Simulation summary

[r2SCAN+rVV10] P21/c As2Se3(010) on R3m GeTe(11-20): work of separation (WoS) = 0.37 J m⁻², shortest nearest-neighbour distance across the interface = 3.24 Å, interfacial dipole = -0.23 eV
[r2SCAN+rVV10] GaAs(110) (F-43m)/Ga2AsP(112) (P-4m2) [zincblende (110)] stack, coincidence cell 2: interfacial separation energy per unit area = 1.81 J m⁻², smallest atom-to-atom distance between the two slabs = 2.36 Å, interfacial dipole = -0.03 eV